1. elementary step CH3CH2OH* → CH3CH2O* + H* on CO-covered Rh(111) with 9.9 preadsorbed CO per nm², surface cell area 1.01 nm²: r²SCAN+rVV10//rev-vdW-DF2 (remark: the same calculation in rev-vdW-DF2 missed its lab check on clean surfaces' barriers; the slab's lower magnetic state isn't used) reaction barrier measured from the adsorbed reactant 1.44 eV, reverse E_a relative to isolated adsorbed products 1.07 eV, transition-state energy referenced to the vapour-phase reactant 0.41 eV, transition-state energy relative to that on the clean surface, both referenced to the gas phase 0.52 eV